Simulation summary

bare Co(0001), surface Co atom (bonded to 9 Co, and to W of the adsorbate; 0.1 Å below the adsorbate-free surface's top heavy atom) beside the adsorbed product of the step WCl5 → WCl4* + Cl*, coverage 1.19 per nm² / PBEsol ΔSCF on r²SCAN+rVV10 geometries (remark: its lab check passed, but had no case like this; the program warned about the relaxation's electronic state; the product may have lower forms; about the mean of a spin-split line) / ΔBE(Co 2p3/2) vs. the substrate peak 0.30 eV
clean Si-Co-Si trilayer-terminated CoSi₂(111), surface Co atom (bonded to 7 Si, and to Mo of the adsorbate; 0.7 Å below the adsorbate-free surface's top heavy atom) beside intact adsorbed MoCl5, at a coverage of 0.91/nm² / RPBE ΔSCF on r²SCAN+rVV10 geometries (remark: its lab check passed, but had no case like this; at best metastable, as a reacted form is lower) / ΔBE(Co 2p3/2) vs. the substrate peak 0.01 eV